Simulation summary

compound  symmetry  case  functional  result  experimental value
Al5AsSb4  I-4  Te substituting for Sb, 1 in 16  HSE06  calculated highest occupied to lowest unoccupied eigenvalue gap 0.000 eV  -
In2Al4N5As  P3m1  neutral vacant In site (VIn) (site 1 of 2), 48-atom cell  LDA  calculated highest occupied to lowest unoccupied eigenvalue gap 0.000 eV  -
Si4Ge3Sn  Cmm2  neutral Sn vacancy, 32-atom cell  rSCAN  calculated highest occupied to lowest unoccupied eigenvalue gap 0.000 eV  -
titanium iridium cobalt germanide TiIrCoGe  I-4m2  -  HSE06  calculated highest occupied to lowest unoccupied eigenvalue gap 0.000 eV  -
Cd2Hg3Se2Te3  Cm  neutral Se-on-Te antisite (next to 1 Cd and 3 Hg), 30-atom cell  HSE06  calculated highest occupied to lowest unoccupied eigenvalue gap 0.081 eV  -
In2Al6AsSb7  P3m1  -  PBEsol  calculated highest occupied to lowest unoccupied eigenvalue gap 0.022 eV  -
In4N2PAs  Pmm2  Sn replacing P (SnP), 1 in 4  r²SCAN  calculated highest occupied to lowest unoccupied eigenvalue gap 0.000 eV  -
orthorhombic YTiO3  -  -  r2SCAN0  calculated highest occupied to lowest unoccupied eigenvalue gap 3.369 eV; largest local magnetic moment (spin contribution) 0.753 Bohr magnetons  ordered moment 0.77 μB (powder, for Ti, low temperature, neutron diffraction)